First-principles data

Q: What does DFT (r2SCAN) give for Ag₂NiAl₃ in P4/mmm (at the lattice parameters of Rh₂NiAl₃)?
A: The density of states within about 0.2 eV of the Fermi level is 0.166 states/eV per atom, the Drude plasma energy (mean over directions) is 6.759 eV, the Drude plasma energy (in the basal plane) is 7.021 eV, the Drude plasma energy (along c) is 6.202 eV, the resistivity times mean free path, ρλ (mean over directions) is 12.91 10⁻¹⁶ Ω m² and the resistivity times mean free path, ρλ (in the basal plane) is 12.10 10⁻¹⁶ Ω m².

Task: estimate the hybrid DFT (HSE06) result for Ta2Ag in I4/mmm.
Answer: volume 17.8 Å³ per atom

Task: estimate the DFT (r2SCAN) result for TiTaAl₂ in Cmmm.
Answer: phonon-limited resistivity at 300 K 16.2 μΩ cm

Q: What does DFT (r2SCAN) give for BeNa2I3Br in Cm?
A: The electron effective mass is 0.33 electron masses.

Q: What does hybrid DFT (HSE06) give for Mg₃Cd₅C₄ in P4̄3m?
A: The highest zone-centre vibration of the computed cell is 486.4 cm⁻¹.

Q: What does hybrid DFT (HSE06) give for Nb in Fddd (+0.75% equibiaxial strain in (010))?
A: The lowest optical phonon at the zone centre (negative if imaginary) is 35.78 cm⁻¹.

Q: What does DFT (PBEsol) give for Hf₄ZnP in I422?
A: The volume is 18.0 Å³ per atom.

Q: What does DFT (PBEsol) give for RuPt2Al4 in R-3m?
A: The volume is 15.0 Å³ per atom.

Task: estimate the DFT (PBEsol) result for Ca₂AlAsO₆ in Fm3̄m.
Answer: Poisson's ratio (Hill average) 0.219, longitudinal speed of sound in a polycrystal 8.883 km/s, transverse speed of sound in a polycrystal 5.330 km/s and elastic Debye temperature 812.4 K

Task: estimate the DFT (r2SCAN) result for HfZrO₄ in Pc (-0.5% equibiaxial strain in (001)).
Answer: longest distance from Zr to its first shell of neighbours 2.257 Å and strain normal to the (001) plane 0.331 %

Q: What does CHGNet 0.3.0 (machine-learned potential) give for NbRh in P4/mmm (+3.6% shear strain between [100] and [001])?
A: The lowest optical phonon at the zone centre (negative if imaginary) is 66.27 cm⁻¹.

Task: estimate the MS0 result for Ta₆As₅P in P6̄2m.
Answer: density of states within about 0.4 eV of the Fermi level 0.172 states/eV per atom